Simulation summary

At the r2SCAN level, an O vacancy with added 2 H near the interface of amorphous SiO2 on amorphous InGaZnO4 (0.8 Å into the amorphous InGaZnO4 from interface 1) (remark: one site in one model; a lower structure may be missing; the passivant doesn't stay bonded at the defect; includes a wider rearrangement of the stack; an unsure charge correction; its depth differs with its charge; not checked against measurements) shows a binding energy relative to 2 separated H interstitials 4.1 Å deep in amorphous SiO$_{2}$ (positive for binding), with the Fermi level at the a-InGaZnO$_{4}$ VBM of 2.21 eV and a dissociation energy into 2 separate interstitial H atoms 4.1 Å into amorphous SiO$_{2}$ (positive if bound), Fermi level at the conduction band minimum of amorphous InGaZnO$_{4}$ of 2.21 eV.